Calculated properties

| Crystal | Symmetry | System | Functional | Remark | Result |
|---|---|---|---|---|---|
| Ca2LaInS4 | P2/m | - | hybrid DFT (HSE06) | - | theoretical energy gap 0.4 eV |
| monoclinic Mg2BeHg9S6Te6 | Cm, monoclinic | - | HSE12+SOC | - | mixing enthalpy with respect to R3m BeHg3S2Te2 and R3m MgHg3S2Te2 -4.692 meV atom⁻¹ |
| monoclinic ordered MoSSe0.75Te0.25 | Cm, monoclinic | neutral Te-on-Mo antisite (site 1 of 4), 24-atom supercell, referenced to the pure elements | r²SCAN+D3(BJ) | - | E_f 6.0 eV |
| orthorhombic ordered Ga0.125Al0.875As | Amm2, orthorhombic | neutral As-on-Al antisite (site 1 of 4), 64-atom supercell, referenced to the pure elements | DFT (PBEsol) | - | E_f 2.3 eV |
| Ba2LaTaO6 | R-3 | Lu substituting for Ba, 1 in 8 | DFT (r2SCAN) | - | substitution energy E_sub 1.7 eV |
| 2H-BaNiO3 | P63/mmc, hexagonal | - | PBEsol+DMFT | - | largest persistent d-electron local moment in the paramagnet 0.000 Bohr magnetons; largest instantaneous d-shell magnetic moment 1.181 Bohr magnetons |
| monoclinic La2YSc | Cm, monoclinic | neutral La vacancy (site 2 of 2), 36-atom supercell, referenced to the pure elements | DFT (r2SCAN) | doubtful: it includes the strain energy of another functional's geometry | E_f 1.2 eV |
| orthorhombic FeB4(001) surface | Pnnm, orthorhombic | 9.0 Å slab | DFT (PBEsol) | - | average nearest-neighbour interatomic distance 1.736 Å; film thickness t from the outermost nuclear positions 7.284 Å; shortest interatomic distance 1.630 Å |
| monoclinic ordered TaW1.5Mo0.5N3 | Cm, monoclinic | neutral Ta-on-W antisite (site 3 of 3), 36-atom simulation cell | DFT (r2SCAN) | - | DOS within ~0.4 eV of E_F 0.434 states/eV per atom |
| Au2Sn | I4/mmm | (101) surface, 10.2 Å film | r²SCAN+SOC | - | DOS within ~0.2 eV of E_F 0.343 states/eV per atom |
| WCu4Al3 | - | (110) surface slab, t ≈ 8 Å, outermost Al atoms replaced with Pt | optB86b-vdW | - | vacuum work function 5.0 eV |
| hexagonal MnNi3(0001) surface | P63/mmc, hexagonal | 8.1 Å slab | DFT (r2SCAN) | - | specific surface energy 2.1 J/m² |
| monoclinic HfNbC | Cm, monoclinic | - | hybrid DFT (HSE06) | - | average volume per atom 15 Å³ per atom |
| HfSnS4 | - | P substituting for S (next to 1 Hf and 2 Sn) in a sheet, 12.5% P | LAK | doubtful | E_vac − E_VBM 6.8 eV |
| Ta2MoAlN2 | P21/m | W substituting for Ta (site 1 of 2), 1 in 8 | DFT (PBEsol) | - | DOS within ~0.4 eV of E_F 0.399 states/eV per atom |
| MgSc2Pd4Sn | R-3m | neutral Pd vacancy (next to 3 Mg, 6 Pd, 4 Sc and 1 Sn), 32-atom cell | DFT (r2SCAN) | - | mean outward relaxation of the nearest neighbours around the defect -0.003 Å; maximum host-atom displacement 0.072 Å |